Calculated properties

Compound  Space group  Method  Remark  Energy of mixing from SrCaO2 and SrCaS2 in the I41/amd structure [meV/atom]
orthorhombic Sr2Ca2S3O  Imm2  HSE06  doubtful: the cell and its end members may not have kept one structure  114.6
tetragonal SrCaSO  I4_1md  HSE06  doubtful: the cell and its end members may not have kept one structure  147.1